First-principles data

RbPuIrO6 (C2/m) was studied in r2SCAN+U, where its EFG Vzz (Ir) equals -13.3 ×10²¹ V/m² and its electric field gradient asymmetry η at the iridium nucleus equals 0.35.

Within r2SCAN+rVV10 and r2SCAN, potassium tetrachloroplatinate (K₂PtCl₄) (#123) is found to have a polaron-renormalized electron effective mass of 2.7 m_0.

Within DFT-r2SCAN, K₂AmO₃ (#12) is found to have a cohesion energy of 4.42 eV/atom and a theoretical density of 5.98 g/cc.

Within DFT-r2SCAN, KLiN₂H₄S₂O₆ (#4) is found to have a 1D u_rms(K) at 298 K of 0.150 Å, a 1D u_rms(Li) at 298 K of 0.136 Å, a 1D u_rms(N) at 298 K of 0.146 Å, a 1D u_rms(H) at 298 K of 0.202 Å, a 1D u_rms(S) at 298 K of 0.120 Å and a 1D u_rms(O) at 298 K of 0.157 Å.

Ti₅FeRh₄ (#123) was studied in r2SCAN with spin–orbit coupling, where its Fe orbital moment for magnetization along the c axis equals 0.027 μ_B and its iron orbital moment m_orb for S ∥ a equals 0.026 μ_B.

SrSnP (#129) was studied in HSE06 with spin–orbit coupling, where its intrinsic S at T = 600 K (DOS scattering model) equals -6 uV/K and its intrinsic S at T = 900 K (DOS scattering model) equals -9 uV/K.

Li2TiIr2ZnGa2 (P-4m2) was studied in DFT-r2SCAN, where its electric field gradient asymmetry η at the iridium nucleus equals 1, its magnitude of the Ir quadrupole coupling constant equals 55.9 MHz and its highest zero-field quadrupole resonance frequency of the Ir nuclei equals 32.2 MHz.

Within DFT-r2SCAN, Ba₆IrAgAu₂ (#146) is found to have an EFG Vzz (Ir) of -0.58 ×10²¹ V/m², an electric field gradient asymmetry η at the iridium nucleus of 0.00, a magnitude of the Ir quadrupole coupling constant of 11.5 MHz and a highest zero-field quadrupole resonance frequency of the Ir nuclei of 5.75 MHz.